First-principles data

Crystal, Space group, System, Theory, Remark, Result
hafnon (hafnium silicate), -, "B–H complex (B(Si)–H(i)), energetically preferred configuration in each charge state", r²SCAN, the supercell may bias an open shell's anisotropy; not checked against measurements, "minimum principal component of the elastic dipole tensor, charge state +1, Fermi level at the valence band maximum (positive for expansion) -12.2 eV; intermediate principal value of the elastic dipole tensor (positive = expansive) for charge state +1, Fermi level at the VBM -8.2 eV; elastic dipole tensor, max. principal value (q = +1, EF at VBM, > 0 for expansion) -0.9 eV"
m-hafnium oxide, -, "As-for-O substitution (As(O)), threefold-coordinated O site, charge state -1, As displaced off-site on relaxation", PBEsol, -, smallest eigenvalue of the on-site force-constant matrix of As 9.7 eV/Å²; intermediate principal on-site spring constant k_mid of arsenic 11.7 eV/Å²; largest eigenvalue of the on-site force-constant matrix of As 30.0 eV/Å²
"near-interface oxygen vacancy in a-SiO2/a-InGaZnO4, structural model 2", -, "a-InGaZnO4 side, 3.4 Å from interface 2, local coordination 1 Ga + 1 In + 1 Zn, Fermi level at the valence band maximum of a-InGaZnO4, O2 molecule reference", HISS, one site in one model; not checked against measurements, defect formation energy in charge state +1 1.76 eV; defect formation energy in charge state 0 4.44 eV
HCOOH adsorbate on a clean bixbyite Y2O3(111) slab, -, "adsorbed as the whole molecule, 0.52 per square nanometre", r2SCAN+rVV10, "at best metastable, as a reacted form is lower in r2SCAN+rVV10", shortest O-Y bond length between adsorbate and surface 2.27 angstrom; shortest C-O bond length between adsorbate and surface 1.42 angstrom; largest change in d(C–O) from the free to the adsorbed molecule 0.192 angstrom; largest change in d(O–H) from the free to the adsorbed molecule -0.008 angstrom; largest change in d(C–H) from the free to the adsorbed molecule 0.002 angstrom
amorphous Ga2O3, -, "O atom (bonded to 3 Ga; 2.88 Å from the defect) at an O vacancy holding one H (charge +1; as H on metal; the missing O was bonded to 3 Ga; nearest metals Ga at 1.7 Å, Ga at 1.9 Å, Ga at 2.1 Å, Ga at 3.3 Å and Ga at 3.4 Å)", LAK on r2SCAN geometries, such values missed their lab check; a learned potential made the glass, nuclear quadrupole coupling constant C_Q of ¹⁷O 4.50 MHz
intermediate in the aqueous cleavage of the Si-H bond of Si(GeH3)F2-H (a cluster model of SiGe) by HF, -, "3 further explicit waters, etchant at 1 mol/L, associative path; at this point: adduct", B3LYP-D4/C-PCM, -, Si–H(leaving group) distance 1.479 angstrom
anatase (titanium dioxide), -, "Mg–vacancy complex (Mg(Ti)–V(O)), charge 0, atom: O with 2 Ti at 1.88 Å and 1 Mg at 2.01 Å, 2.0 Å from the defect", HSE06 ΔSCF on r2SCAN geometries, such values missed their lab check, O 1s BE shift vs. pristine crystal -0.39 eV
"H/Si(110) (1 ML, one H on each top Si)", -, "Cl atom (in Cl3Hf; bonded to Hf; one of 3 alike) of the adsorbed product of the step Si-H* + HfCl4 → Si-HfCl3* + HCl, surface coverage 0.80 nm⁻²", PBEsol ΔSCF on r2SCAN+rVV10 geometries, "its lab check passed, but had no case like this; the product may have lower forms", Cl 2p3/2 core-electron binding energy (CEBE) from the adsorbate-free substrate's vacuum level on a scale anchored to one measured line 204.39 eV
reaction NiCp(NO)(g) + Si2H6(g) → NiSi2(s) + CpH(g) + 5/2 H2(g) + NO(g), -, -, ωB97M-V with measured sublimation enthalpies and rev-vdW-DF2's formation energy of the solid, this method missed its lab check, enthalpy of reaction at 298 K -2.11 eV
clean (110) surface of RuAl, -, "Cl atom (in Cl2MoO2; bonded to Mo) of reacted MoO2Cl2 (split into Cl2MoO (on Al and Ru) and O (on Al and Ru)), surface coverage 1.00 nm⁻²", r2SCAN ΔSCF on r2SCAN+rVV10 geometries, "its lab check passed, but had no case like this; other products may be lower", "Cl 2p3/2 BE (vs. EF, one-point calibration to experiment) 198.16 eV"
"aqueous conversion of [In(NH3)5(H2O)]³⁺ (octahedral, singlet) to [In(NH3)5]³⁺ (trigonal bipyramidal, singlet)", -, any H2O consumed or released counted as liquid water, PBE0-D3(BJ)/SMD//B3LYP-D4 with no outer waters, not checked against measurements, Gibbs energy change under standard-state conditions at 25 °C 12.1 kJ/mol
trigonal ditungsten carbide, #162, "H at a vacancy trap on the W sublattice, H adjacent to 3 W and 1 C", PBEsol on rescaled r2SCAN geometries, not checked against measurements, "vacancy trapping energy of interstitial hydrogen neglecting zero-point energy (positive when trapping is favorable) 0.59 eV; trapping energy of interstitial hydrogen at the vacancy (positive if trapping is favourable, including r2SCAN zero-point energy) 0.50 eV"